tetragonal Sr₈Ag (space group No. 139), (001)-oriented surface, d_slab = 4.4 Å
functional: DFT-PBEsol
calculated band gap: 0.00 eV

trigonal BaMgAsH (space group No. 156)
functional: DFT-PBEsol
mean electron effective mass: 0.28 electron masses